DFT results

| compound | symmetry | system | functional | remark | result |
|---|---|---|---|---|---|
| monoclinic hafnia | - | Co atom occupying a Hf lattice site (CoHf), charge +2, spin 3/2, about C1 symmetry, nucleus: Hf with 7 O at 2.02 to 2.30 Å, 3.85 Å from the atom with the most spin | r2SCAN on HSE06 geometries | a lower, rearranged state exists; the ground state is unsure | integrated spin magnetization in the atom's Voronoi volume -0.020 electrons |
| 4H-silicon carbide | - | Cu atom occupying a Si lattice site (CuSi), 4H polytype, charge -2, spin 1/2, on the hexagonal site of Si, about Cs symmetry, nucleus: C with 4 Si at 1.88 to 1.91 Å, 4.75 Å from the atom with the most spin, mean of 2 alike | r2SCAN on HSE06 geometries | - | integrated spin magnetization in the atom's Voronoi volume 0.039 electrons |
| cubic indium(III) oxide | - | N atom occupying an O lattice site complexed with a Si atom occupying an In lattice site (NO–SiIn), charge +1, spin 1/2, on the In site with 6 O at a mean 2.19 Å, about C1 symmetry, nucleus: Si with 4 O at 1.68 to 1.69 Å, part of the defect, 2.82 Å from the atom with the most spin | r2SCAN on HSE06 geometries | this charge is never the stable one | integrated spin magnetization in the atom's Voronoi volume -0.003 electrons |
| zincblende Si0.5Ge0.5 | #216 | interstitial H complexed with interstitial O (H_{i}–O_{i}), an ordered alloy, charge 0, spin 1/2, about Cs symmetry, nucleus: Ge with 3 Si at 2.38 to 2.39 Å and 1 O at 2.60 Å, with the most spin | r2SCAN on HSE06 geometries | this charge is never the stable one | integrated spin magnetization in the atom's Voronoi volume 0.428 electrons |
| diamond cubic Si | Fd-3m | S on Si's site next to a vacancy of Si, charge -1, spin 1/2, about Cs symmetry, nucleus: Si with 3 Si at 2.36 to 2.43 Å, with the most spin, mean of 2 alike | HSE | sensitive to the k-mesh | integrated spin magnetization in the atom's Voronoi volume 0.242 electrons; net s-electron spin within the atom's projector augmented-wave sphere 0.057 electrons; p contribution to the site's PAW-sphere spin magnetisation 0.065 electrons |
| α-quartz silica | #154 | C atom occupying an O lattice site complexed with a P atom occupying a Si lattice site (CO–PSi), charge 0, spin 1/2, about C1 symmetry, nucleus: Si with 3 O at 1.62 to 1.63 Å and 1 C at 1.77 Å, 1.77 Å from the atom with the most spin | DD-PBE0 on HSE06 geometries | - | integrated spin magnetization in the atom's Voronoi volume 0.021 electrons |
| diamond-cubic Ge | Fd-3m | vacancy of Ge next to a vacancy of Ge, at the measured lattice, charge -1, spin 1/2, about Cs symmetry, nucleus: Ge with 3 Ge at 2.48 to 2.50 Å, 3.42 Å from the atom with the most spin | PBEsol on HSE06 geometries | this charge is never the stable one; another electronic state than HSE06's; may be spin-contaminated | integrated spin magnetization in the atom's Voronoi volume 0.009 electrons |
| Si2N2O | Cmc21 | Fe on Si's site, charge +1, spin 3/2, about C1 symmetry, nucleus: Fe with 1 O at 1.74 Å and 3 N at 1.79 to 1.80 Å, part of the defect and with the most spin | PBEsol on HSE06 geometries | the ground state is unsure | integrated spin magnetization in the atom's Voronoi volume 2.233 electrons |